| compound | symmetry | method | result |
|---|---|---|---|
| IrRh₆Co | P4/mmm | r²SCAN | plasma frequency 5.31 eV; RMS Fermi velocity 3.89 ×10⁵ m/s; ρ0λ product 7.48 ×10⁻¹⁶ Ω m²; minimum unscreened plasma frequency 5.27 eV; highest plasma frequency ωp in any direction 5.38 eV; ρ0λ along the best axis 6.75 ×10⁻¹⁶ Ω m² |
| Zn₄Pd₄Sr₃ | Immm | r²SCAN | bare conduction-electron plasma energy Ep 4.21 eV; minimum Drude plasma frequency over polarization directions 3.60 eV; lowest plasmon frequency 6.62 eV; plasmonic figure of merit −ε′/ε″ at 633 nm 0.58; fraction of incident sunlight absorbed by an opaque specimen 36 %; T_lum (film thickness 10 nm) 36 % |